Q: What does rev-vdW-DF2 give for a Mo-site Nb next to a S-site F in an unsupported 2H-MoS₂ monolayer (remark: not checked against measurements)?
A: The formation energy when neutral (from bcc Nb, F2 gas, bcc Mo and α-S) is -2.30 eV.

Q: What does DFT-r2SCAN give for Mn substituted for Ti at the (131) twin boundary in TiSi₂ (C54 structure) (solute density 1.37 per nm², axis labels chosen so that a < b < c) (remark: the functionals differ on the solute's moment)?
A: The magnetic moment of the Mn solute is 2.15 μB.

Q: What does HISS give for B on Si's site next to O on N's site in β-Si3N4 in P63/m (on the N site with 3 Si neighbours at a mean 1.74 Å, net spin 1 μB at charge -1 and 0 μB at charge -2, in a metastable form at charge -2) (remark: one charge is never the lowest (negative U); the pair isn't bound at some charges)?
A: The mass-weighted displacement ΔQ between the charge states (-1/-2) is 1.92 amu^½ Å and the largest displacement of an atom between the charge states (-1/-2) is 0.21 Å.

Q: What does DFT-r2SCAN give for B incorporated on the Mg sublattice next to B incorporated on the Mg sublattice in magnesium monoxide (charge -1, C2v symmetry, atom: one of the defect's two B, with 2 O, 1 B and 1 Mg as neighbours)?
A: The on-site force constant (stiffest axis, with all other atoms held) is 51.5 eV/Å², the on-site force constant (middle axis, with all other atoms held) is 23.0 eV/Å² and the on-site force constant (softest axis, with all other atoms held) is 10.7 eV/Å².

Task: estimate the r²SCAN+rVV10 result for Si substituting for Hf at the 180° domain wall on (010) in ferroelectric orthorhombic (Pca2_1) Hf₀.₅Zr₀.₅O₂ (tetragonal pattern kept, polar layers in register, cations ordered in planes alternating along c, -1% biaxial strain across the polar axis, charge 0, defect at (0, 0, 0) of the non-polar parent cell, one defect per 53 Å² of wall) (remark: not checked against measurements).
Answer: size of its energy difference between the two domains 0.000 eV

Task: estimate the PBEsol on r²SCAN geometries result for an additional aluminum atom in the amorphous GeSe matrix (EF = E_CBM − Eg/2) (remark: not checked against measurements; a learned potential made the glass).
Answer: most stable charge state 1 e

Task: estimate the r²SCAN on r²SCAN+rVV10 geometries result for a surface Cu atom (bonded to 9 Cu, and to Si of the adsorbate; 0.1 Å above the adsorbate-free surface's top heavy atom; one of 3 alike) beside the adsorbed product of the step SiHMe3 → SiMe3* + H* on pristine Cu(111) (surface coverage 1.14 nm⁻²) (remark: the product may have lower forms).
Answer: Bader charge of Cu (ground state) -0.01 e, Bader charge of Cu (with the core hole, counting its charge) 0.50 e and range of the initial-state Cu 2p3/2 shifts over the like atoms (highest less lowest) 0.09 eV

Task: estimate the r²SCAN+rVV10 result for HCOOH adsorbed on bare monoclinic HfO2(001) (coverage 0.95 per nm², intact) (remark: the surface is metastable, as it has a lower form; at best metastable, as a reacted form is lower in r2SCAN+rVV10; a bond of the surface opens).
Answer: deformation energy of the surface 1.52 eV, deformation energy of the adsorbate 2.49 eV, interaction energy of the deformed adsorbate and surface -6.89 eV, nonlocal dispersion term of the adsorption energy -0.32 eV, zero-point energy change on adsorption 0.10 eV and highest harmonic wavenumber of the adsorbate 3522 cm-1

Q: What does BEEF-vdW on rev-vdW-DF2 geometries give for an ordered monolayer of the carboxylic acid C11H5F17O2 (R-COOH → RCOO* + ½ H2, R = 1H,1H,2H,2H-perfluorodecyl) on pristine Ir(111) (remark: this kind of calculation missed its lab check)?
A: The packing density with the lowest energy per molecule (out of 2.24, 2.62 and 3.14) is 3.14 molecules/nm².

Task: estimate the DFT-HSE06 result for Pd incorporated on the Si sublattice in 4H-carborundum (4H polytype, charge 0, spin 1, on the hexagonal site of Si, about Cs symmetry, nucleus: C with 3 Si at 1.84 to 1.85 Å and 1 Pd at 2.10 Å, 2.1 Å from the atom with the most spin) (remark: the ground state is unsure).
Answer: principal ¹³C hyperfine value (smallest in size) 14.5 MHz, principal ¹³C hyperfine value (middle in size) 17.3 MHz, principal ¹³C hyperfine value (largest in size) 58.5 MHz and core-polarization part of the isotropic ¹³C hyperfine coupling -17.1 MHz

Task: estimate the LAK on r²SCAN geometries result for an O atom (bonded to 2 In and 1 Zn; 2.95 Å from the defect) at an O vacancy holding one H (charge -1; as H on metal; the missing O was bonded to 3 In; nearest metals In at 1.9 Å, In at 2.0 Å, In at 2.4 Å, In at 3.0 Å and Ga at 3.5 Å) in a-InGaZnO (In:Ga:Zn = 3:2:1) (remark: such values missed their lab check; a learned potential made the glass; metals trap two of the electrons, and in HSE06 such forms are almost never as stable as charge +1).
Answer: quadrupole coupling C_Q of ¹⁷O 3.98 MHz

Q: What does PBEsol ΔSCF on r²SCAN+rVV10 geometries give for a Cl atom (in AlCl2; bonded to Al) of the adsorbed product of the step O-H* + AlCl3 → O-AlCl2* + HCl on amorphous Ta2O5 with 4.7 OH per nm² (coverage 0.79 per nm²) (remark: not checked against measurements; one small patch, and a learned potential made the glass; the surface is metastable, as it has a lower form; the product may have lower forms)?
A: The core-level Cl 2p3/2 binding-energy shift (relative to Cl bonded to Al in gaseous AlCl3) is -3.50 eV.